Ga4GeO8(001) [C2/m]/Ho2O2Se(01-11) [P-3m1] by r2SCAN+rVV10 with HSE06 band edges (remark: 4f levels left out) → valence band offset (Ga4GeO8 relative to Ho2O2Se) -3.29 eV, conduction band offset (Ga4GeO8 relative to Ho2O2Se) -2.01 eV
AlInAs2(100) [P-4m2] [zincblende (110)]/Ba2PdF6(100) [Cmce] by r2SCAN+rVV10 with HSE06 band edges → valence band offset (AlInAs2 relative to Ba2PdF6) 3.14 eV, conduction band offset (AlInAs2 relative to Ba2PdF6) 0.513 eV
P3121 Te(10-10) on Fm-3m RbCl(100) by r2SCAN+rVV10 with HSE06 band edges → valence band offset (Te relative to RbCl) 2.77 eV, conduction band offset (Te relative to RbCl) -3.11 eV
NdAlO3(11-20) [R-3c]/BaNb2O6(010) [C222_1] by r2SCAN+rVV10 with HSE06 band edges (remark: 4f levels left out) → valence band offset (NdAlO3 relative to BaNb2O6) 0.444 eV, conduction band offset (NdAlO3 relative to BaNb2O6) 1.78 eV
F-43m CdS(110) on Fd-3m Y2Ti2O7(110) by r2SCAN+rVV10 with HSE06 band edges → valence band offset (CdS relative to Y2Ti2O7) 1.41 eV, conduction band offset (CdS relative to Y2Ti2O7) -0.978 eV
Y6WO12(01-12) [R-3]/ZrSe3(001) [P2_1/m] by r2SCAN+rVV10 with HSE06 band edges → valence band offset (Y6WO12 relative to ZrSe3) -0.256 eV, conduction band offset (Y6WO12 relative to ZrSe3) 3.21 eV
Si(100) [Fd-3m]/YN(100) [Fm-3m] by r2SCAN+rVV10 with HSE06 band edges → valence band offset (Si relative to YN) 0.827 eV, conduction band offset (Si relative to YN) 0.878 eV
I4/mmm Bi2O2Se(101) on P63/mmc MoSe2(0001), fit 2 by r2SCAN+rVV10 with HSE06 band edges → valence band offset (Bi2O2Se relative to MoSe2) 0.394 eV, conduction band offset (Bi2O2Se relative to MoSe2) -0.0588 eV
I41/amd Mg2NF(001) on P213 ZrOS(100) by r2SCAN+rVV10 with HSE06 band edges → valence band offset (Mg2NF relative to ZrOS) -0.350 eV, conduction band offset (Mg2NF relative to ZrOS) -0.160 eV
R-3m RbSmS2(0001) on F-43m GaAs(111)B by r2SCAN+rVV10 with HSE06 band edges (remark: 4f levels left out) → valence band offset (RbSmS2 relative to GaAs) -2.20 eV, conduction band offset (RbSmS2 relative to GaAs) -0.419 eV
Na2PtO2(011) [Immm]/GaN(10-10) [P6_3mc] by r2SCAN+rVV10 with HSE06 band edges → valence band offset (Na2PtO2 relative to GaN) -0.447 eV, conduction band offset (Na2PtO2 relative to GaN) -0.458 eV
P-3m1 SnS2(0001) on Fm-3m Rb2O(111) by r2SCAN+rVV10 with HSE06 band edges → valence band offset (SnS2 relative to Rb2O) -1.34 eV, conduction band offset (SnS2 relative to Rb2O) -1.81 eV